First-principles data

hexagonal SiC (silicon carbide) (space group P63mc, hexagonal), B substituting for Si at the 90° Si-core basal Shockley partial, 4H polytype, Burgers vector 1/3⟨1-100⟩, line along ⟨11-20⟩, glide plane (0001), core structure: glide set, with the single-period reconstruction, one defect per 12.3 Å of line
functional: HSE06 on r²SCAN geometries
remark: not checked against measurements
thermodynamically stable defect charge state at the core, midgap Fermi level: 0.00 e
equilibrium charge state q in the bulk for E_F = E_VBM + E_g/2: -1 e
+1/0 charge-state transition energy at the dislocation core, referenced to the bulk valence band edge: 1.55 eV
0/-1 charge-state transition energy at the dislocation core, referenced to the bulk valence band edge: 1.93 eV
0/-1 charge-state transition energy in the bulk crystal, away from the dislocation, referenced to the bulk valence band edge: 0.15 eV

an extra La atom in amorphous Al3O3N, Fermi level at mid-gap
functional: r2SCAN
remark: not checked against measurements; a learned potential made the glass
most stable charge state: 3 e